DFT results

thermal ALD of PtSi on Si-terminated PtSi(011) (axes b < a < c) from PtF6, then SiH2Cl2, doses: 10 Pa for 2 s then 100 Pa for 10 s, with 5 s purges; a mean-field microkinetic model on RPBE//rev-vdW-DF2 (worse than guessing on published processes) (remark: this model missed its lab check; saturation is unsure, as dense layers rebuild the surface; no growth of PtSi, with solid PtF4 favoured; that may be false, as this functional puts deposition too far uphill); net growth per cycle (GPC) of Pt at 100 °C 0.00 atoms/nm²; net growth per cycle (GPC) of Si at 100 °C 0.00 atoms/nm²